Computed values

We ran r2SCAN meta-GGA on an O atom (bonded to 1 Ga and 3 Zn at 1.86 to 2.16 Å) in a-Ga-Zn-O (cation ratio Ga:Zn = 1:5) (quenched sample no. 3, free of defects) (remark: such values missed their lab check; a learned potential made the glass) and found that its ¹⁷O quadrupole coupling C_Q (eQV_zz/h) is -3.42 MHz and its η (EFG) is 0.88.
When an O atom (bonded to 1 In and 3 Zn; 2.90 Å from the defect) at an O vacancy (charge +2; the missing O was bonded to 1 In and 3 Zn; nearest metals Zn at 2.5 Å, In at 2.8 Å, Zn at 2.9 Å, Zn at 3.0 Å and Zn at 3.1 Å) in a-In-Zn-O (cation ratio In:Zn = 1:2) is calculated with HSE06 on r²SCAN geometries (remark: such values missed their lab check; a learned potential made the glass; the sign means little, as η is near 1), the ¹⁷O quadrupole coupling C_Q (eQV_zz/h) is -2.88 MHz.
We ran LAK on r²SCAN geometries on an O atom (bonded to 2 Ga and 1 Zn; 3.83 Å from the defect) at interstitial H (charge +1; as a hydroxyl; nearest metals Ga at 2.5 Å, In at 2.7 Å, In at 3.0 Å, Zn at 3.0 Å and Ga at 3.1 Å) in amorphous multicomponent oxide with In, Ga and Zn cations in a mole ratio of 1:2:1 (remark: such values missed their lab check; a learned potential made the glass) and found that its ¹⁷O quadrupole coupling C_Q (eQV_zz/h) is 5.37 MHz.
When an O atom (bonded to 3 Ga; 2.54 Å from the defect) at an O vacancy (charge +2; the missing O was bonded to 2 Ga and 1 Zn; nearest metals Ga at 2.1 Å, Ga at 2.5 Å, Zn at 2.6 Å, Ga at 2.9 Å and Ga at 3.3 Å) in a-Ga-Zn-O (cation ratio Ga:Zn = 5:1) is calculated with HSE06 on r²SCAN geometries (remark: such values missed their lab check; a learned potential made the glass; includes a lasting rearrangement of the glass), the ¹⁷O quadrupole coupling C_Q (eQV_zz/h) is 6.08 MHz.
We ran LAK on r²SCAN geometries on an O atom (bonded to 1 In and 3 Zn; 3.98 Å from the defect) at interstitial H (charge -1; as H on metal; nearest metals Zn at 1.6 Å, Zn at 1.8 Å, Zn at 2.2 Å, Zn at 3.3 Å and Zn at 3.3 Å) in a-In-Zn-O (cation ratio In:Zn = 1:5) (remark: such values missed their lab check; a learned potential made the glass; usually not the lowest form at this charge; includes a lasting rearrangement of the glass) and found that its ¹⁷O quadrupole coupling C_Q (eQV_zz/h) is -1.88 MHz.
We ran HSE06 on r²SCAN geometries on an O atom (bonded to 1 In and 2 Ga at 1.83 to 2.09 Å) (the 3rd highest in coupling of 3 such) in amorphous In-Ga oxide (In:Ga = 1:2) (defect-free, quenched sample 6) (remark: such values missed their lab check; a learned potential made the glass) and found that its ¹⁷O quadrupole coupling C_Q (eQV_zz/h) is 5.47 MHz.
We ran LAK on r²SCAN geometries on an O atom (bonded to 3 In and 1 Zn; 3.73 Å from the defect) at an O vacancy holding one H (charge +1; as H on metal; the missing O was bonded to 2 In and 2 Zn; nearest metals Zn at 1.8 Å, Zn at 2.0 Å, In at 2.1 Å, In at 3.0 Å and In at 3.7 Å) in a-In-Zn-O (cation ratio In:Zn = 2:1) (remark: such values missed their lab check; a learned potential made the glass; includes a lasting rearrangement of the glass; the sign means little, as η is near 1) and found that its ¹⁷O quadrupole coupling C_Q (eQV_zz/h) is 2.52 MHz.
When an O atom (bonded to 2 Ga and 1 Zn at 1.81 to 1.98 Å) in a-Ga-Zn-O (cation ratio Ga:Zn = 2:1) (quenched sample no. 4, free of defects) is calculated with HSE06 on r²SCAN geometries (remark: such values missed their lab check; a learned potential made the glass), the ¹⁷O quadrupole coupling C_Q (eQV_zz/h) is 5.31 MHz.
We ran r2SCAN meta-GGA on an O atom (bonded to 2 In, 1 Ga and 1 Zn; 3.92 Å from the defect) at an O vacancy with one H 4.0 Å away (charge +1; as H on metal; the missing O was bonded to 1 In and 2 Zn; the metals nearest to the vacant site are Zn at 1.8 Å, In at 2.2 Å, Zn at 2.3 Å, In at 2.8 Å and Ga at 3.1 Å) in amorphous InGaZnO₄ generated with a cooling rate of 270 K/ps (remark: such values missed their lab check; a learned potential made the glass; includes a lasting rearrangement of the glass) and found that its ¹⁷O quadrupole coupling C_Q (eQV_zz/h) is 2.43 MHz and its η (EFG) is 0.74.
We ran r2SCAN meta-GGA on an O atom (bonded to 1 In and 2 Zn; 3.07 Å from the defect) at an O vacancy (charge +2; the missing O was bonded to 1 In, 1 Ga and 2 Zn; nearest metals Zn at 2.6 Å, In at 2.6 Å, Ga at 2.7 Å, Zn at 2.8 Å and Ga at 3.2 Å) in amorphous multicomponent oxide with In, Ga and Zn cations in a mole ratio of 1:1:4 (remark: such values missed their lab check; a learned potential made the glass) and found that its ¹⁷O quadrupole coupling C_Q (eQV_zz/h) is 5.51 MHz and its η (EFG) is 0.81.
When an O atom (bonded to 3 In and 1 Ga at 1.86 to 2.37 Å) in a-In-Ga-O (cation ratio In:Ga = 2:1) (quenched sample no. 8, free of defects) is calculated with HSE06 on r²SCAN geometries (remark: such values missed their lab check; a learned potential made the glass), the ¹⁷O quadrupole coupling C_Q (eQV_zz/h) is -2.69 MHz.
We ran r2SCAN meta-GGA on an O atom (bonded to 1 In and 2 Ga at 1.81 to 2.22 Å) in a-In-Ga-O (cation ratio In:Ga = 1:5) (quenched sample no. 6, free of defects) (remark: such values missed their lab check; a learned potential made the glass) and found that its ¹⁷O quadrupole coupling C_Q (eQV_zz/h) is 5.20 MHz and its η (EFG) is 0.47.
We ran r2SCAN meta-GGA on an O atom (bonded to 2 Ga and 2 Zn at 1.84 to 2.18 Å) in amorphous multicomponent oxide with In, Ga and Zn cations in a mole ratio of 3:2:1 (quenched sample no. 7, free of defects) (remark: such values missed their lab check; a learned potential made the glass) and found that its ¹⁷O quadrupole coupling C_Q (eQV_zz/h) is 3.17 MHz and its η (EFG) is 0.81.
We ran r2SCAN meta-GGA on an O atom (bonded to 1 In and 2 Ga; 3.23 Å from the defect) at an O vacancy (charge 0; the missing O was bonded to 2 In and 2 Zn; nearest metals In at 1.8 Å, In at 1.9 Å, Zn at 2.0 Å, Zn at 2.6 Å and Ga at 3.7 Å) in amorphous multicomponent oxide with In, Ga and Zn cations in a mole ratio of 5:1:6 (remark: such values missed their lab check; a learned potential made the glass) and found that its ¹⁷O quadrupole coupling C_Q (eQV_zz/h) is 4.06 MHz and its η (EFG) is 0.34.
We ran r2SCAN meta-GGA on an O atom (bonded to 4 Ga; 3.48 Å from the defect) at interstitial H (charge -1; as H on metal; nearest metals Ga at 1.6 Å, Ga at 2.8 Å, Ga at 2.9 Å, Ga at 3.0 Å and Ga at 3.2 Å) in amorphous Ga2O3 (remark: such values missed their lab check; a learned potential made the glass; usually not the lowest form at this charge; the sign means little, as η is near 1) and found that its ¹⁷O quadrupole coupling C_Q (eQV_zz/h) is -2.66 MHz and its η (EFG) is 0.91.
We ran r2SCAN meta-GGA on an O atom (bonded to 2 Ga and 2 Zn; 3.46 Å from the defect) at an O vacancy holding one H (charge -1; as H on metal; the missing O was bonded to 2 Ga and 2 Zn; nearest metals Ga at 1.7 Å, Zn at 2.1 Å, Ga at 2.3 Å, Zn at 2.4 Å and Zn at 2.8 Å) in a-Ga-Zn-O (cation ratio Ga:Zn = 1:1) (remark: such values missed their lab check; a learned potential made the glass; it may ionize in a larger cell; metals trap two of the electrons) and found that its ¹⁷O quadrupole coupling C_Q (eQV_zz/h) is -3.10 MHz and its η (EFG) is 0.35.
When an O atom (bonded to 3 In; 3.22 Å from the defect) at an O vacancy (charge 0; the missing O was bonded to 4 In; nearest metals In at 2.0 Å, In at 2.1 Å, In at 2.5 Å, In at 2.7 Å and Ga at 3.4 Å) in amorphous multicomponent oxide with In, Ga and Zn cations in a mole ratio of 4:1:1 is calculated with LAK on r²SCAN geometries (remark: such values missed their lab check; a learned potential made the glass), the ¹⁷O quadrupole coupling C_Q (eQV_zz/h) is 4.98 MHz.
We ran LAK on r²SCAN geometries on an O atom (bonded to 2 In and 1 Zn; 2.50 Å from the defect) at interstitial H (charge -1; as H on metal; nearest metals In at 1.8 Å, In at 1.9 Å, Zn at 2.2 Å, Zn at 3.5 Å and In at 3.5 Å) in a-In-Zn-O (cation ratio In:Zn = 5:1) (remark: such values missed their lab check; a learned potential made the glass; usually not the lowest form at this charge) and found that its ¹⁷O quadrupole coupling C_Q (eQV_zz/h) is 2.73 MHz.
We ran r2SCAN meta-GGA on an O atom (bonded to 1 In and 3 Zn; 2.73 Å from the defect) at an O vacancy (charge +2; the missing O was bonded to 2 In and 2 Zn; nearest metals Zn at 2.4 Å, In at 2.5 Å, Zn at 2.7 Å, In at 2.8 Å and Zn at 2.9 Å) in a-In-Zn-O (cation ratio In:Zn = 1:1) (remark: such values missed their lab check; a learned potential made the glass) and found that its ¹⁷O quadrupole coupling C_Q (eQV_zz/h) is -2.44 MHz and its η (EFG) is 0.70.
We ran LAK on r²SCAN geometries on an O atom (bonded to 3 Ga; 3.52 Å from the defect) at an O vacancy (charge +2; the missing O was bonded to 2 In and 2 Ga; nearest metals Ga at 2.2 Å, In at 2.4 Å, In at 2.5 Å, Ga at 3.0 Å and Ga at 3.3 Å) in amorphous In-Ga-Zn oxide (In:Ga:Zn = 2:3:1) (remark: such values missed their lab check; a learned potential made the glass) and found that its ¹⁷O quadrupole coupling C_Q (eQV_zz/h) is 5.22 MHz.
We ran LAK on r²SCAN geometries on an O atom (bonded to 2 In and 1 Ga; 3.46 Å from the defect) at interstitial H (charge +1; as a hydroxyl; nearest metals In at 2.6 Å, Ga at 2.7 Å, In at 2.7 Å, In at 2.8 Å and In at 2.8 Å) in amorphous multicomponent oxide with In, Ga and Zn cations in a mole ratio of 3:1:1 (remark: such values missed their lab check; a learned potential made the glass) and found that its ¹⁷O quadrupole coupling C_Q (eQV_zz/h) is 4.78 MHz.
We ran r2SCAN meta-GGA on an O atom (bonded to 1 Ga and 3 Zn at 1.85 to 2.07 Å) in a-Ga-Zn-O (cation ratio Ga:Zn = 1:2) (quenched sample no. 4, free of defects) (remark: such values missed their lab check; a learned potential made the glass) and found that its ¹⁷O quadrupole coupling C_Q (eQV_zz/h) is 2.58 MHz and its η (EFG) is 0.85.
We ran HSE06 on r²SCAN geometries on an O atom (bonded to 3 In at 2.04 to 2.21 Å) in amorphous In-Ga oxide (In:Ga = 3:1) (defect-free, quenched sample 5) (remark: such values missed their lab check; a learned potential made the glass; the sign means little, as η is near 1) and found that its ¹⁷O quadrupole coupling C_Q (eQV_zz/h) is -4.54 MHz.
When an O atom (bonded to 4 In; 2.86 Å from the defect) at an O vacancy (charge 0; the missing O was bonded to 3 In and 1 Ga; nearest metals In at 1.7 Å, Ga at 1.8 Å, In at 2.2 Å, In at 2.6 Å and Ga at 3.0 Å) in a-In-Ga-O (cation ratio In:Ga = 1:1) is calculated with LAK on r²SCAN geometries (remark: such values missed their lab check; a learned potential made the glass), the ¹⁷O quadrupole coupling C_Q (eQV_zz/h) is -2.96 MHz.
When an O atom (bonded to 1 In, 1 Ga and 1 Zn; 1.99 Å from the defect) at interstitial H (charge -1; as a hydroxyl; nearest metals Zn at 2.4 Å, Zn at 2.4 Å, Zn at 2.5 Å, Zn at 2.8 Å and In at 2.9 Å) in amorphous In-Ga-Zn oxide (In:Ga:Zn = 1:1:2) is calculated with r2SCAN meta-GGA (remark: such values missed their lab check; a learned potential made the glass; it may ionize in a larger cell; metals trap two of the electrons, and in HSE06 such forms are almost never as stable as charge +1; includes a lasting rearrangement of the glass), the ¹⁷O quadrupole coupling C_Q (eQV_zz/h) is 4.61 MHz and the η (EFG) is 0.66.
We ran LAK on r²SCAN geometries on an O atom (bonded to 1 Ga and 2 Zn; to 2 Ga and 2 Zn without the defect; 2.89 Å from the defect) at interstitial H (charge -1; as a hydroxyl; nearest metals Ga at 2.2 Å, Ga at 2.7 Å, Ga at 2.7 Å, Ga at 2.8 Å and In at 3.0 Å) in amorphous multicomponent oxide with In, Ga and Zn cations in a mole ratio of 1:4:1 (remark: such values missed their lab check; a learned potential made the glass; metals trap two of the electrons, and in HSE06 such forms are almost never as stable as charge +1; includes a lasting rearrangement of the glass) and found that its ¹⁷O quadrupole coupling C_Q (eQV_zz/h) is 4.54 MHz.
When an O atom (bonded to 2 In and 3 Zn; to 1 In and 3 Zn without the defect; 3.71 Å from the defect) at an O vacancy holding one H (charge -1; as H on metal; the missing O was bonded to 1 Ga and 3 Zn; nearest metals Ga at 1.8 Å, Zn at 1.9 Å, Zn at 2.5 Å, Zn at 2.9 Å and Zn at 3.3 Å) in amorphous multicomponent oxide with In, Ga and Zn cations in a mole ratio of 2:1:3 is calculated with LAK on r²SCAN geometries (remark: such values missed their lab check; a learned potential made the glass; it may ionize in a larger cell; metals trap two of the electrons, and in HSE06 such forms are almost never as stable as charge +1), the ¹⁷O quadrupole coupling C_Q (eQV_zz/h) is 1.29 MHz.
We ran HSE06 on r²SCAN geometries on an O atom (bonded to 2 Ga and 2 Zn; 2.64 Å from the defect) at interstitial H (charge -1; as H on metal; nearest metals Zn at 1.7 Å, Zn at 1.9 Å, In at 2.3 Å, Ga at 2.4 Å and Zn at 3.1 Å) in amorphous multicomponent oxide with In, Ga and Zn cations in a mole ratio of 5:1:3 (remark: such values missed their lab check; a learned potential made the glass; usually not the lowest form at this charge) and found that its ¹⁷O quadrupole coupling C_Q (eQV_zz/h) is 3.10 MHz.
When an O atom (bonded to 4 In; 2.93 Å from the defect) at an O vacancy holding one H (charge +1; as H on metal; the missing O was bonded to 3 In and 1 Ga; nearest metals Ga at 1.9 Å, In at 2.2 Å, In at 2.3 Å, In at 2.7 Å and Zn at 3.0 Å) in amorphous multicomponent oxide with In, Ga and Zn cations in a mole ratio of 3:1:2 is calculated with LAK on r²SCAN geometries (remark: such values missed their lab check; a learned potential made the glass), the ¹⁷O quadrupole coupling C_Q (eQV_zz/h) is -2.19 MHz.